First-principles data

compound & case & functional & remark & Ga 1s binding energy shift in the initial-state approximation, relative to the Ga mean in the pristine film [eV] & ΔEB(Ga 1s, initial state) with respect to the same site in the defect-free cell [eV] \\
\hline
amorphous Ga2O3 & Ga atom (bonded to 4 O; 1.57 Å from the defect) at an O vacancy holding one H (charge -1; as H on metal; the missing O was bonded to 3 Ga; nearest metals Ga at 1.3 Å, Ga at 1.6 Å, Ga at 2.6 Å, Ga at 3.5 Å and Ga at 3.5 Å) & DFT-r2SCAN & not checked against measurements; a learned potential made the glass; metals trap two of the electrons, and in HSE06 such forms are almost never as stable as charge +1; without the cell's charged background, about 0.2 eV higher per unit of positive charge; with the core hole its sign may differ & -0.17 & -0.01 \\
low-density a-InGaZnO4 (ρ = 5.24 g/cm³) & Ga atom (bonded to 4 O; 3.43 Å from the defect) at an O vacancy holding one H (charge +1; as H on metal; the missing O was bonded to 1 In, 1 Ga and 1 Zn; nearest metals Zn at 1.8 Å, In at 2.0 Å, Ga at 2.8 Å, Zn at 3.0 Å and Zn at 3.3 Å) & DFT-r2SCAN & not checked against measurements; a learned potential made the glass; the structure isn't a minimum in HSE06; without the cell's charged background, about 0.2 eV higher per unit of positive charge; with the core hole its sign may differ & -0.06 & 0.11 \\
amorphous In-Ga-Zn-O (In:Ga:Zn = 1:3:2) & Ga atom (bonded to 4 O; 3.05 Å from the defect) at an O vacancy holding two H (charge 0; as two H on metals; the missing O was bonded to 1 Ga and 3 Zn; nearest metals Ga at 1.8 Å, Zn at 2.0 Å, Zn at 2.2 Å, Zn at 2.2 Å and Ga at 3.0 Å) & DFT-r2SCAN & not checked against measurements; a learned potential made the glass; with the core hole its sign may differ & 0.01 & 0.14 \\